Crystal  Case  Method  Li–Ge distance to the 4 nearest Ge neighbors [Å]  Harmonic lithium–germanium stretch constant for the 4 closest germanium atoms [eV/Å²]  Li–Si distance to the 6 nearest Si neighbors [Å]  Harmonic lithium–silicon stretch constant for the 6 closest silicon atoms [eV/Å²]
zinc blende Ge0.5Si0.5  Li in an interstitial position (Li_i), ordered model, q = +1  DFT-HSE06  2.48  2.5  2.79  0.9